DFT results

isolated neutral Mg–Sb atom pair, lowest electronic state obtained, classical binary collision, repulsive part of the potential only, energy in the centre-of-mass frame / scalar-relativistic r²SCAN (remark: not checked against measurements) / elastic momentum-transfer cross section Q_m at 100 eV 3.80 Å² / elastic momentum-transfer cross section Q_m at 300 eV 2.28 Å² / elastic momentum-transfer cross section Q_m at 1000 eV 1.14 Å²
isolated neutral P–Rh atom pair, lowest electronic state obtained, classical binary collision, repulsive part of the potential only, energy in the centre-of-mass frame / scalar-relativistic MP2 (remark: not checked against measurements; far from CCSD(T), as second order isn't enough) / elastic momentum-transfer cross section Q_m at 100 eV 3.58 Å² / elastic momentum-transfer cross section Q_m at 300 eV 2.29 Å² / elastic momentum-transfer cross section Q_m at 1000 eV 1.18 Å² / elastic momentum-transfer cross section Q_m at 3000 eV 0.568 Å²
an isolated pair of neutral Mo and Ta atoms, lowest electronic state found, classical scattering by the repulsive part of the potential, by centre-of-mass energy / scalar-relativistic r²SCAN (remark: not checked against measurements) / elastic momentum-transfer cross section Q_m at 100 eV 4.61 Å² / elastic momentum-transfer cross section Q_m at 300 eV 3.16 Å² / elastic momentum-transfer cross section Q_m at 1000 eV 1.88 Å² / elastic momentum-transfer cross section Q_m at 3000 eV 1.06 Å²
isolated neutral O–La atom pair, lowest electronic state obtained, classical binary collision, repulsive part of the potential only, energy in the centre-of-mass frame / scalar-relativistic PBE0 (remark: not checked against measurements; the basis may hold a barely bound electron too tightly) / elastic momentum-transfer cross section Q_m at 3000 eV 0.430 Å²
isolated neutral O–P atom pair, lowest electronic state obtained, classical binary collision, repulsive part of the potential only, energy in the centre-of-mass frame / scalar-relativistic MP2 (remark: not checked against measurements) / elastic momentum-transfer cross section Q_m at 100 eV 2.01 Å² / elastic momentum-transfer cross section Q_m at 300 eV 1.13 Å² / elastic momentum-transfer cross section Q_m at 1000 eV 0.463 Å² / elastic momentum-transfer cross section Q_m at 3000 eV 0.184 Å²
isolated neutral I–Re atom pair, lowest electronic state obtained, classical binary collision, repulsive part of the potential only, energy in the centre-of-mass frame / scalar-relativistic PBE0 (remark: not checked against measurements) / elastic momentum-transfer cross section Q_m at 100 eV 5.84 Å² / elastic momentum-transfer cross section Q_m at 300 eV 3.79 Å² / elastic momentum-transfer cross section Q_m at 1000 eV 2.16 Å² / elastic momentum-transfer cross section Q_m at 3000 eV 1.21 Å²
isolated neutral Na–Al atom pair, lowest electronic state obtained, classical binary collision, repulsive part of the potential only, energy in the centre-of-mass frame / scalar-relativistic LDA (remark: not checked against measurements) / elastic momentum-transfer cross section Q_m at 100 eV 2.29 Å² / elastic momentum-transfer cross section Q_m at 300 eV 1.30 Å² / elastic momentum-transfer cross section Q_m at 1000 eV 0.526 Å² / elastic momentum-transfer cross section Q_m at 3000 eV 0.210 Å²
isolated neutral Ru–Ag atom pair, lowest electronic state obtained, classical binary collision, repulsive part of the potential only, energy in the centre-of-mass frame / scalar-relativistic PBE0 (remark: not checked against measurements) / elastic momentum-transfer cross section Q_m at 100 eV 4.88 Å² / elastic momentum-transfer cross section Q_m at 300 eV 3.13 Å² / elastic momentum-transfer cross section Q_m at 1000 eV 1.82 Å² / elastic momentum-transfer cross section Q_m at 3000 eV 1.00 Å²